crystal	system	theory	remark	new Ge-H bond length in the product [Å]
Ge(100)-(2×1), with one F on each dimer atom	etch step (*Ge)GeF3 + HF(g) → *GeH + GeF4(g) (HF breaking the last Ge-Ge back bond; once the site has reacted with 2 F2), 1.28 nm² cell	r²SCAN+rVV10	may include the relief of strain in an etched pit	1.52